Calculated properties

According to LC-ωPBE-D3(BJ)/SMD//B3LYP-D4, Ge–Si bond cleavage in GeH<sub>2</sub>(SiH<sub>3</sub>)-SiH<sub>3</sub> (a cluster model of SiGe) by aqueous F⁻ in the presence of NH<sub>4</sub>⁺ (explicit solvation by 3 extra waters, 1 molar etchant in preassociated form, direct channel, not via an adduct) (remark: this method missed its lab check; the change with temperature is unreliable; ωB97M-V's barriers for Ge and SiGe are far above those from measured etch rates) has a log10 of the Eyring rate per bond in s⁻¹ (80 °C, 1 mol/L of preassociated etchant) of -15.8.
According to r2SCAN ΔSCF, an O atom (bonded to 1 Al at 1.83 Å and 4 Mo at 2.21 to 2.54 Å; 1.2 Å outside the electrode's outer plane) in a stack of amorphous Al<sub>2</sub>O<sub>3</sub> film with Mo(110) top and bottom electrodes and 6.2 × 10¹⁴ cm⁻² of extra oxygen (remark: atoms' shifts narrowly missed their lab check; one small model of the interface; the stack has a lower, rebuilt form; the oxide's binding energies are probably too high) has a core-level O 1s binding energy (from the Fermi level, calibrated to one measured line) of 530.89 eV.
At the r2SCAN level, alpha-Pt<sub>2</sub>Si (at the r2SCAN equilibrium geometry) shows a mean Fermi velocity of 12.2 ×10⁵ m/s.
According to transition-state theory on ωB97M-V//r2SCAN+rVV10, the etch step (*O)2(*S)SiF + HF(g) → (*O)(*S)SiF2 + *OH (HF breaking the Si-O back bond; S in place of one of the site's O neighbours) on hydroxylated (101) surface of α-cristobalite SiO<sub>2</sub> with 4.9 single silanol groups nm⁻² (lateral cell area of 1.63 nm²) (remark: r2SCAN+rVV10 missed its lab check on barriers) has a log10 of the rate of crossing the barrier in s⁻¹ (from the gas at 1 Torr, per free site, 25 °C) of -14.7, a log10 of the rate of crossing the barrier in s⁻¹ (from the gas at 1 Torr, per free site, 250 °C) of -7.4, a log10 of the rate of crossing the barrier in s⁻¹ (from the gas at 1 Torr, per free site, 600 °C) of -3.4, a log10 of the rate constant of crossing the barrier in s⁻¹ (from the adsorbed state, 25 °C) of -14.5, a log10 of the rate constant of crossing the barrier in s⁻¹ (from the adsorbed state, 250 °C) of -2.9 and a log10 of the rate constant of crossing the barrier in s⁻¹ (from the adsorbed state, 600 °C) of 3.3.
According to rev-vdW-DF2, Si3H8 adsorbed on Mo/Si-terminated tetragonal MoSi2(110) (remark: this method missed its lab check on binding energies; an adsorbate has partly split) has a harmonic free energy of adsorption at 10 Pa (200 °C) of -1.82 eV, a harmonic free energy of adsorption at 10 Pa (300 °C) of -1.51 eV and a harmonic free energy of adsorption at 10 Pa (400 °C) of -1.21 eV.
According to HSE06-D3(BJ)//r2SCAN+rVV10, the reaction Si-H* + PH3 → Si-PH2* + H2 on Si(110):H with one Si–H bond per top-layer atom (lateral cell area: 1.25 nm²) (remark: r2SCAN+rVV10 missed its lab check on barriers) has an activation barrier (from the adsorbed state) of 2.20 eV and a transition-state energy (relative to the separated reactants) of 1.99 eV.
According to scalar-relativistic MP2, a free pair of neutral niobium and iodine atoms (lowest-lying state found, central collision (b = 0), energy in the centre-of-mass frame) (remark: not checked against measurements) has a distance of closest approach (at 1000 eV) of 0.708 Å and a distance of closest approach (at 3000 eV) of 0.506 Å.
According to binary-encounter-Bethe (BEB) theory on Hartree-Fock orbitals with an ωB97M-V threshold, gaseous ZnPh (name: phenylzinc) (remark: not checked against measurements) has a peak total electron-impact ionization cross section of 15.6 Å² and an electron energy at the peak of the ionization cross section of 72 eV.